Simulation summary

Calculations on the Sn vacancy in K₃PaSn₂S₆ (C2/m, #12) (in the growth that favours it most) with r2SCAN+rVV10 with HSE06 band edges yield a formation energy with Fermi level at valence band top (charge 0) of 1.33 eV and a formation energy with Fermi level at valence band top (charge -2) of 2.10 eV.